With r2SCAN meta-GGA, we obtain for tetragonal Ti4RhAu [P4/mmm] a shortest Ti–Rh distance of 2.68 Å, a shortest Ti–Ti distance of 2.79 Å and a shortest Ti–Au distance of 2.84 Å.
Calculations on hexagonal La5In [P-62m] with r2SCAN meta-GGA yield a shortest La–La distance of 3.32 Å and a shortest La–In distance of 3.51 Å.
With r2SCAN meta-GGA, we obtain for Fe3NiPt2 [C2/m] a shortest Fe–Fe distance of 2.53 Å, a shortest Fe–Ni distance of 2.56 Å and a shortest Ni–Pt distance of 2.58 Å.
With r2SCAN+rVV10, we obtain for Cs2PbSe2S [C2/m] a shortest Pb–Se distance of 2.55 Å, a shortest Pb–S distance of 2.59 Å and a shortest Cs–Se distance of 3.43 Å.
With r2SCAN meta-GGA, we obtain for monoclinic NaCoMnSe3 [P21/m] a shortest Co–Se distance of 2.38 Å, a shortest Mn–Se distance of 2.51 Å and a shortest Na–Se distance of 2.99 Å.
Calculations on TiTa4Nb4 [I4/mmm] with r2SCAN meta-GGA yield a shortest Ta–Nb distance of 2.85 Å and a shortest Ti–Ta distance of 2.86 Å.
With r2SCAN+U, we obtain for tetragonal Sr4CaFe5O15 [P4/m] a shortest Fe–O distance of 1.90 Å, a shortest Ca–O distance of 2.67 Å and a shortest Sr–O distance of 2.70 Å.
Calculations on tetragonal SmPoCl [P4/nmm] with r2SCAN+rVV10 yield a shortest Sm–Cl distance of 2.94 Å and a shortest Sm–Po distance of 3.32 Å.